With LAK on r2SCAN geometries, we obtain for an O atom (bonded to 2 In and 2 Ga; to 1 In and 2 Ga without the defect; 3.04 Å from the defect) at an O vacancy holding two H (charge +2; as one H on metal and a hydroxyl; the missing O was bonded to 2 Ga and 2 Zn; nearest metals Ga at 1.8 Å, Ga at 1.9 Å, Zn at 2.6 Å, Zn at 3.4 Å and Zn at 3.6 Å) in amorphous InGaZnO4 of low density (5.24 g/cm³) (remark: such values missed their lab check; a learned potential made the glass; includes a lasting rearrangement of the glass) a NQCC C_Q for ¹⁷O of -3.11 MHz.